First-principles data

With HISS, we obtain for an As vacancy near the interface of Al2O3 on As-terminated GaAs(001) (0.7 Å into the GaAs from interface 1, the upper As-terminated (001) face of GaAs against Al2O3) (remark: one site in one model; shallow levels aren't counted; includes a wider rearrangement of the stack; the defect moves or rebonds away from this site) a stable charge state at the VBM of GaAs of 1 e and a charge state with the lowest formation energy for E_F at the CBM of GaAs of -1 e.
With HISS, we obtain for As on Ga's site near the interface of HfO2 on GaAs(110) (4.9 Å into the GaAs from interface 2, the lower (110) face of GaAs against HfO2, at a site bonded to 4 As) (remark: one site in one model; shallow levels aren't counted) a stable charge state at the VBM of GaAs of 2 e and a charge state with the lowest formation energy for E_F at the CBM of GaAs of -2 e.